First-principles data

crystal  case  theory  remark  result
V_N near the Si$_{3}$N$_{4}$/GaN(1$\bar{1}$00) interface  distance to interface 2 = 3.5 Å, in a-Si$_{3}$N$_{4}$, Si coordination number 3  DFT (r2SCAN)  one site in one model; one charge is only metastable; the defect moves or rebonds away from this site; the same calculation in HSE06 missed its lab check  ε(+1/-1) − E$_{VBM}$, GaN 2.61 eV
H-decorated V_N near the interface between Al$_{2}$O$_{3}$ and GaN(0001)  distance from interface 1 4.1 Å, within GaN, (0001) Ga-face in contact with Al$_{2}$O$_{3}$  DFT (r2SCAN)  one site in one model; a metastable level in HSE06; the passivant doesn't stay bonded at the defect; the same calculation in HSE06 missed its lab check  ε(+2/+1) − E$_{VBM}$, GaN 1.75 eV
V_Ga near the SiO$_{2}$/(1$\bar{1}$00)-oriented GaN interface  6.3 Å from interface 1 on the GaN side, site with 4 N neighbors  TASK  one site in one model; one charge is only metastable; the defect moves or rebonds away from this site; the same calculation in HSE06 missed its lab check  ε(+4/+3) − E$_{VBM}$, GaN -0.86 eV
interstitial hydrogen close to the interface between HfO$_{2}$ and GaN(0001)  1.1 Å into the amorphous HfO2 from interface 1, the Ga face, (0001), of GaN against HfO2, bonded to 1 O at charge +1, bonded to 1 Ga + 1 Hf at charge -1  DFT (r2SCAN)  one site in one model; one charge is only metastable; the H stays a proton, with its electrons on the stack's own atoms; the same calculation in HSE06 missed its lab check  ε(+1/0) − E$_{VBM}$, GaN 4.65 eV